DFT results

CuF2Li (No. 123) was studied in GGA-PBE, where its computed E_gap equals 0.0 eV.

Within EAM (force field), Fe5Co4Pd (P4/mmm) (-0.5% biaxial strain in the (001) plane) (remark: doubtful: it relaxed to a cell whose proportions differ from the given one's by over 8%) is found to have a strain energy per atom of 0.182 meV per atom and an average in-plane stress (tensile positive) of -0.471 GPa.

AuNa4Tl3 (No. 115) was studied in PET-OMAD-S (machine-learned potential), where its c44 equals 20.84 GPa.

Within PBE+D3(BJ), Hg2TeO3 (Pma2) is found to have an electron band mass of 0.67 m0.

O3ScY (No. 194) was studied in revPBE, where its computed lowest direct band-gap energy E_dir equals 3.322 eV.

Within PET-MAD-S 1.6+D3(BJ) (machine-learned potential), Al7P3Sb4 (No. 160) is found to have a Hill-averaged shear modulus G_H of 33.26 GPa, an isotropic Young's modulus in the Voigt–Reuss–Hill (VRH) scheme of 84.79 GPa, a c11 of 109.5 GPa, a c12 of 39.70 GPa, a c13 of 34.61 GPa and a c33 of 128.6 GPa.

ordered Cs0.5Rb1.5CrF6 (No. 115) was studied in r²SCAN, where its largest atomic spin magnetic moment equals 1.950 μB.

N3NbZr2 (No. 69) was studied in GGA-PBE, where its density of states within about 0.4 eV of the Fermi energy equals 0.407 states/eV per atom.

Within GGA-PBE, InNiPd2 (No. 216) is found to have a computed E_gap of 0.0 eV.

Within GLLB-SC, In6AlGaS8 (Amm2) (+1.2% biaxial strain in the (010) plane) is found to have a computed E_gap of 1.7 eV.

Al2O7Zr2 (No. 12) (12 GPa) was studied in r²SCAN, where its computed lowest direct band-gap energy E_dir equals 3.974 eV.

Within r²SCAN, Br2Sr (No. 225) (same cell size and shape as SrCl2) is found to have a Hill-averaged Poisson ratio of 0.386, a longitudinal wave velocity of the polycrystalline aggregate of 4.174 km/s, a transverse acoustic velocity v_T in polycrystalline form of 1.796 km/s and a Debye temperature Θ_D from the average sound velocity of 197.7 K.